[ωB97M(2) with measured sublimation enthalpies and rev-vdW-DF2's formation energy of the solid] reaction 2 Ni(acac)2(g) + 14 Al(CH3)2Cl(g) + 13/2 H2(g) → Ni2Al3(s) + 4 Al(acac)(CH3)2(g) + 7 Al(CH3)Cl2(g) + 13 CH4(g), acac: acetylacetonate (remark: the same calculation in ωB97M-V missed its lab check): reaction enthalpy at 298 K = -17.72 eV
[ωB97M-V with measured sublimation enthalpies and rev-vdW-DF2's formation energy of the solid] reaction Co(tmeda)Cl2(g) + 3 Al(CH3)3(g) → CoAl(s) + 2 AlCl(g) + 13/2 C2H4(g) + 2 HCN(g) + 15/2 H2(g), tmeda: tetramethylethylenediamine (remark: this method missed its lab check): reaction enthalpy at 298 K = 9.92 eV
[ωB97M-V with measured sublimation enthalpies and rev-vdW-DF2's formation energy of the solid] reaction 9 Cu(acac)2(g) + 18 [Al(CH3)2Cl]2(g) → Cu9Al4(s) + 18 Al(acac)Cl2(g) + 14 Al(CH3)3(g) + 30 CH3(g), acac: acetylacetonate (remark: this method missed its lab check): reaction enthalpy at 298 K = 29.77 eV
[CCSD(T) with measured sublimation enthalpies and rev-vdW-DF2's formation energy of the solid] reaction Ni(dmap)2(g) + Al(CH3CH(CH2)CH3)3(g) → NiAl(s) + 2 CH3N(CH3)CH2C(CH3)O(g) + 3 CH3C(CH2)CH3(g) + 5/2 H2(g), dmap: 1-dimethylamino-2-propoxide: reaction enthalpy at 298 K = 2.04 eV